SOGGA predicts that La<sub>2</sub>AuZnGe<sub>2</sub> in P-6m2 has a V/N of 22.6 Å³ per atom.